HSE06-D3(BJ)//r²SCAN+rVV10 predicts that the reaction SiH2Cl2(g) → SiH2Cl* + Cl* (dissociative adsorption) at the two atoms of one dimer (bare Si and bare Si) on otherwise Cl-terminated Si(001)-(2×1) (2.36 nm² slab cell) (remark: not checked against measurements) has a ΔE<sub>ads</sub> before reaction (negative if bound) of -0.83 eV and an energy change on going from the separated reactants to the product of -2.45 eV.
ωB97M-V//r²SCAN+rVV10 with a CCSD(T) cluster correction gives the etch step (*O)2SiF(OH) + HCl(g) → (*O)SiClF(OH) + *OH (HCl breaking the Si-O back bond) on a-SiO<sub>2</sub>, surface OH number density = 4.1 per nm² (starting geometry around one Si atom: Si-F bond of 1.59 Å, Si-O bonds of 1.59, 1.61 and 1.63 Å, in a cell of 1.45 nm²) (remark: not checked against measurements; one patch of a glass that a learned potential made; one site of one small amorphous model; the reference surface relaxed to a lower form; the surface is metastable, as it has a lower form) an adsorption energy of the reactant in the initial state, negative when bound of -0.41 eV and an energy change from the separated reactants to the product of 0.40 eV.